Calculated properties

compound, symmetry, functional, remark, electron effective mass [m0]
BiSbSe2Te, "R3m, rhombohedral", DFT-LDA, doubtful: the gap is so narrow that the bands may be inverted, 0.10